DFT results

Q: What does DD-PBE0 on HSE06 geometries give for the (Sn_{Si}–Te_{Si}) defect complex in Si (charge +1, spin 1/2, about C3v symmetry, nucleus: Si with 4 Si at 2.35 to 2.36 Å, 5.76 Å from the atom with the most spin, mean of 6 alike) (remark: probably depends on the cell's size; the isotropic part lacks core polarization)?
A: The isotropic part of the ²⁹Si hyperfine tensor is -19.0 MHz and the ²⁹Si anisotropic hyperfine parameter b (with A∥ = a + 2b) is -0.34 MHz.

Q: What does r²SCAN on HSE06 geometries give for Ga on Si's site next to a vacancy of C in 4H-SiC (P63mc) (4H polytype, charge 0, spin 1/2, on the hexagonal site of Si and the quasi-cubic site of C, about Cs symmetry, nucleus: Si with 3 C at 1.87 to 1.89 Å, with the most spin) (remark: the isotropic part lacks core polarization)?
A: The isotropic part of the ²⁹Si hyperfine tensor is -431 MHz and the ²⁹Si anisotropic hyperfine parameter b (with A∥ = a + 2b) is -47.1 MHz.